Computed values

Q: What does LAK on r²SCAN geometries give for a Zn atom (bonded to 4 O; 3.32 Å from the defect) at an O vacancy (charge +2; the missing O was bonded to 1 In and 3 Zn; nearest metals Zn at 2.0 Å, In at 2.2 Å, Zn at 2.4 Å, Zn at 2.7 Å and Zn at 3.3 Å) in InGaZnO4 in the amorphous state (remark: such values missed their lab check; a learned potential made the glass; includes a lasting rearrangement of the glass; the sign means little, as η is near 1)?
A: The nuclear quadrupole coupling constant C_Q of ⁶⁷Zn is 29.5 MHz.

Task: estimate the LDA result for HfO2 + 12.5 at.% Ce (cation basis), orthorhombic Pbca, antipolar (stress-free, one quasi-random Hf28Ce4O64 cell).
Answer: pseudocubic lattice parameter, shortest axis 5.011 Å, pseudocubic lattice parameter bpc, with apc ≤ bpc ≤ cpc 5.057 Å and maximum pseudocubic lattice parameter 5.212 Å

Q: What does HSE06 on r²SCAN+rVV10 geometries give for Pca2₁ HfO2 with 3.12% Mg on cation sites, compensated by vacancies on 1.56% of O sites ((001) film at -3% biaxial strain, one quasi-random Hf31MgO63 cell, lowest unconstrained path found for polarization reversal in 32 formula units)?
A: The calculated band-gap energy (at the transition state) is 5.56 eV.

Task: estimate the PBEsol result for the B step (close-packed, with a triangular microfacet) on the (111) surface of Rh in #225 (unreconstructed, one layer high, from the vicinal (553) surface with terraces 10.0 Å wide) (remark: such dipoles came out smaller than the few measured ones).
Answer: electric dipole moment of one repeat length of step (positive for work function change ΔΦ < 0) 0.200 D

Q: What does PBEsol (partly with r²SCAN force constants) + T-matrix and Boltzmann transport give for La_In in InP (neutral, 1e20 defects/cm³) (remark: the same calculation in r2SCAN missed its lab check; from a small supercell, whose images affect the defect strongly)?
A: The mean phonon-defect scattering rate at 0.5 THz (mass perturbation only) is 0.0028 ns⁻¹, the mean phonon-defect scattering rate at 1 THz (mass perturbation only) is 0.077 ns⁻¹, the mean phonon-defect scattering rate at 1.5 THz (mass perturbation only) is 1.5 ns⁻¹, the mean phonon-defect scattering rate at 2 THz (mass perturbation only) is 4.1 ns⁻¹ and the mean phonon-defect scattering rate at 3 THz (mass perturbation only) is 0.39 ns⁻¹.

Task: estimate the a collision-limit estimate on CCSD(T)//PBE0-D3(BJ) with Lindemann falloff result for the gas-phase reaction CH2NH → CHNH + H (remark: not checked against measurements).
Answer: log10 of the upper limit to the rate constant in s⁻¹ at 300 °C in 100 Pa of N2 -23.4

Task: estimate the binary-encounter-Bethe (BEB) theory on Hartree-Fock orbitals with an ωB97M-V threshold result for gaseous InMe2(SiMe3) (name: dimethyl(trimethylsilyl)indium) (remark: not checked against measurements).
Answer: total EI cross section (70 eV) 22.5 Å², total EI cross section (100 eV) 21.7 Å², total EI cross section (200 eV) 17.0 Å², total EI cross section (500 eV) 9.99 Å² and total EI cross section (1000 eV) 6.07 Å²

Task: estimate the DD-PBE0 on HSE06 geometries result for Nb_Si in Si (charge 0, spin 1/2, about D2d symmetry, nucleus: Nb with 4 Si at 2.51 to 2.52 Å, part of the defect and with the most spin) (remark: transition-metal guests' couplings missed their lab check; much of the isotropic part may be the PAW potential's error; the PAW potential put a test molecule's isotropic part far off; the orbital term is left out, and may be large).
Answer: isotropic hyperfine parameter a(⁹³Nb) -6.21 MHz

Task: estimate the RPBE//r²SCAN+rVV10 result for the reaction HCl(g) → Cl(surface) + 1/2 H2(g) on β-Si3N4(10-10) slab, initially unpassivated, carrying adsorbed chlorine at an areal density of 13.6 atoms/nm² (1.32 nm² cell) (remark: not checked against measurements; a rebuilt layer, which a real surface needn't reach).
Answer: mean energy of reaction for building up this coverage from zero 0.31 eV

Q: What does r²SCAN molecular dynamics give for the recoil ejection of SiF from the surface of α-cristobalite SiO2(101) with 4.9 F per nm² (kick along the outward normal to the group SiF as a whole, which has 3 Si-O bonds to the surface and whose Si lies 1.45 Å below the highest atom, 1.63 nm² cell at 0 K, one trajectory after a recoil of 24.24 eV)?
A: The maximum retarding force on the recoiling SiF fragment is 12.26 eV/Å, the upward displacement of the SiF at maximum restoring force is 1.02 Å, the polar angle of the SiF flight direction upon escape from the surface is 28 deg, the lateral kinetic energy of SiF as it clears the surface is 0.72 eV, the internal (rotational + vibrational) kinetic energy of the ejected SiF as it comes clear is 1.42 eV and the kinetic energy in the slab upon escape of the SiF species is 2.42 eV.

Task: estimate the rev-vdW-DF2 result for the conversion of adsorbed CH2CCHCCH2 and adsorbed oxygen into adsorbed CH2CCHCCH and adsorbed OH on Mo(111) (remark: not checked against measurements).
Answer: energy change of the surface reaction, each species adsorbed on its own 0.22 eV

Q: What does transition-state theory on r²SCAN+rVV10 give for one Ar atom in amorphous SiBCN network in which 8% of the atoms are hydrogen (simulation cell Si28B24N54C8H10) (remark: not checked against measurements; the glass is a bond-switching model; may hold only below about 10^5 Pa; uncertain by an order of magnitude or more; a real film may be far more permeable)?
A: The log10 P (P in mol m⁻¹ s⁻¹ Pa⁻¹, dilute gas, 25 °C, median of 5 cells) is -40.2.

Q: What does DD-r²SCAN give for V_O in tetragonal GeO2 (in its lowest form at each charge) (remark: not checked against measurements)?
A: The relaxation volume (charge state +2, electron reservoir at the VBM) is 3.0 Å³, the ΔV_rel (q = +2, EF = EC) is 19.7 Å³, the formation energy shift per percent of tensile biaxial (001) strain, q = +2, at EF = EV is -41 meV/% and the strain derivative of the defect formation energy under uniaxial tension along [100], charge state +2, Fermi level at the VBM is -11 meV/%.

Task: estimate the RPBE//rev-vdW-DF2 result for cyclo[C(CHCH2)CHCHCHCH]* + O* → cyclo[C(CHCH)CHCHCHCH]* + OH* on Co(0001) (remark: not checked against measurements).
Answer: energy change of the surface reaction, each species adsorbed on its own 0.31 eV

Task: estimate the RPBE//rev-vdW-DF2 result for bond cleavage in (CH3)3CNH* yielding (CH3)3CN* + H* on ε-TaN(10-11) terminated by N atoms (remark: not checked against measurements).
Answer: energy change of the surface reaction, each species adsorbed on its own -0.69 eV

Q: What does r2SCAN give for an O atom (bonded to 3 Ga; 2.57 Å from the defect) at an O vacancy holding two H (charge 0; as two H on metals; the missing O was bonded to 2 Ga and 1 Zn; nearest metals Ga at 1.9 Å, Ga at 2.0 Å, Zn at 2.2 Å, Ga at 3.1 Å and Ga at 3.2 Å) in amorphous In-Ga-Zn-O (In:Ga:Zn = 1:3:2) (remark: such values missed their lab check; a learned potential made the glass)?
A: The ¹⁷O NMR quadrupolar coupling parameter C_Q is 5.45 MHz and the quadrupole asymmetry parameter η is 0.51.